| compound | system | functional | remark | result |
|---|---|---|---|---|
| reaction Al(C2H5)(Cp)* → Al(Cp)* + C2H5* on Al/Cu-terminated θ-CuAl2(101) | - | RPBE//rev-vdW-DF2 | this method puts whole depositions too far uphill | ΔE_r (each adsorbed species calculated separately) -0.48 eV |
| reaction of adsorbed HfBr4 with adsorbed SiCl3 to adsorbed HfBr3 and adsorbed SiBrCl3 on Si-terminated HfSi(210) (axes b < c < a) | - | rev-vdW-DF2 | this method puts whole depositions too far uphill | ΔE_r (each adsorbed species calculated separately) 2.21 eV |
| reaction Zr(CH3O)(MeCp)* → Zr(CH3O)* + (MeCp)* on Al-terminated D023-ZrAl3(110) | - | rev-vdW-DF2 | this method puts whole depositions too far uphill | ΔE_r (each adsorbed species calculated separately) 1.40 eV |
| elementary step SiHI* + * → SiH* + I* on Mo5Si3(110) with Si termination | - | RPBE//rev-vdW-DF2 | not checked against measurements | ΔE_r (each adsorbed species calculated separately) -0.47 eV |
| dissociative step O2* → 2 O* on the Rh(111) slab precovered to 1.3 hfac nm⁻² | 1.57 nm² cell, hfac: hexafluoroacetylacetonate | rev-vdW-DF2 | not checked against measurements | ΔE_r (each adsorbed species calculated separately) -2.62 eV |
| Ge(111), with one H on each top Ge atom | etch step (*Ge)GeH2F → *GeF + GeH2(g) (GeH2 leaving), 1.25 nm² cell | HSE06-D3(BJ)//r²SCAN+rVV10 with a ωB97M-V cluster correction | r2SCAN+rVV10 missed its lab check on desorption | energy change on reaction to the separated products 2.23 eV |
| HCHO(ads) → CH2(ads) + O(ads) on Mo(110) at a Br precoverage of 6.2 nm⁻² | 1.12 nm² surface supercell | r²SCAN+rVV10//rev-vdW-DF2 | not checked against measurements | ΔE_r (each adsorbed species calculated separately) -1.91 eV |
| surface reaction AlH(CH3)Cl_ads → AlHCl_ads + CH3_ads on Ni2Al3(10-11), Al termination | - | rev-vdW-DF2 | this method puts whole depositions too far uphill | ΔE_r (each adsorbed species calculated separately) 0.11 eV |